Computed values

| Crystal | Space group | Method | Result |
|---|---|---|---|
| Rh2Cu2Zn3 | R-3m | HSE06 | elastic constant C33 234.1 GPa; elastic constant C44 33.76 GPa; Poisson's ratio (Hill average) 0.362 |
| ordered YGa₁.₅Al₁.₅ | R3̄m, rhombohedral | PBEsol | elastic constant C33 140.6 GPa; elastic constant C44 61.31 GPa; Poisson's ratio (Hill average) 0.256; longitudinal speed of sound in a polycrystal 5.065 km/s; transverse speed of sound in a polycrystal 2.900 km/s; elastic Debye temperature 360.6 K |
| RhCoP | P4/nmm, tetragonal | PBEsol | elastic constant C33 498.5 GPa; elastic constant C44 73.36 GPa; Poisson's ratio (Hill average) 0.340; longitudinal speed of sound in a polycrystal 6.475 km/s; transverse speed of sound in a polycrystal 3.191 km/s; elastic Debye temperature 471.2 K |
| SrMg₂F₆ | P3̄1m, trigonal | PBEsol | elastic constant C33 88.25 GPa; elastic constant C44 41.75 GPa; Poisson's ratio (Hill average) 0.303; longitudinal speed of sound in a polycrystal 5.808 km/s; transverse speed of sound in a polycrystal 3.084 km/s; elastic Debye temperature 429.3 K |
| Ba₂CaScTi₂O₉ | P3̄m1, trigonal | PBEsol | elastic constant C33 276.5 GPa; elastic constant C44 88.27 GPa; highest zone-centre vibration of the computed cell 736.4 cm⁻¹; Poisson's ratio (Hill average) 0.266; longitudinal speed of sound in a polycrystal 7.292 km/s; transverse speed of sound in a polycrystal 4.117 km/s |
| Ta₃MnRu₂ | P4/mmm, tetragonal | PBEsol | elastic constant C33 362.1 GPa; elastic constant C44 81.85 GPa; Poisson's ratio (Hill average) 0.343; longitudinal speed of sound in a polycrystal 5.123 km/s; transverse speed of sound in a polycrystal 2.503 km/s; elastic Debye temperature 339.8 K |
| NbRuAl₂ | P4/mmm, tetragonal | HSE06 | elastic constant C33 276.8 GPa; elastic constant C44 123.8 GPa; Poisson's ratio (Hill average) 0.246 |
| Nb₃PtS₈ | P3̄m1, trigonal | r2SCAN+D3(BJ) | elastic constant C33 41.98 GPa; elastic constant C44 13.92 GPa; highest zone-centre vibration of the computed cell 368.2 cm⁻¹; Poisson's ratio (Hill average) 0.267 |
| Zr₅TaZn₄ | P4/mmm, tetragonal | PBEsol | elastic constant C33 139.5 GPa; elastic constant C44 68.90 GPa; Poisson's ratio (Hill average) 0.362 |
| Y₄Ir₃Au | P4/mmm, tetragonal | HSE06 | elastic constant C33 203.5 GPa; elastic constant C44 56.96 GPa; Poisson's ratio (Hill average) 0.337 |
| NaAgF₂ | R3̄m, rhombohedral | PBEsol | elastic constant C33 156.5 GPa; elastic constant C44 1.85 GPa; Poisson's ratio (Hill average) 0.402 |
| BaRuAs | P4/nmm, tetragonal | r²SCAN | elastic constant C33 31.75 GPa; elastic constant C44 5.04 GPa; Poisson's ratio (Hill average) 0.260 |
| Y₃Ni₂CuAl₃ | P6̄2m, hexagonal | PBEsol | elastic constant C33 128.8 GPa; elastic constant C44 65.38 GPa; Poisson's ratio (Hill average) 0.317; longitudinal speed of sound in a polycrystal 5.255 km/s; transverse speed of sound in a polycrystal 2.721 km/s; elastic Debye temperature 346.9 K |
| Cu₃SbTe₄ | I4̄2m, tetragonal | PBEsol | elastic constant C33 73.29 GPa; elastic constant C44 24.96 GPa; Poisson's ratio (Hill average) 0.355; longitudinal speed of sound in a polycrystal 3.617 km/s; transverse speed of sound in a polycrystal 1.715 km/s; elastic Debye temperature 191.1 K |
| Ta₃Ni₂ | I4/mmm, tetragonal | PBEsol | elastic constant C33 283.4 GPa; elastic constant C44 100.9 GPa; Poisson's ratio (Hill average) 0.373 |
| Nb3Ru4Al | P4/mmm | PBEsol | elastic constant C33 319.6 GPa; elastic constant C44 82.68 GPa; Poisson's ratio (Hill average) 0.339; longitudinal speed of sound in a polycrystal 6.021 km/s; transverse speed of sound in a polycrystal 2.971 km/s; elastic Debye temperature 403.1 K |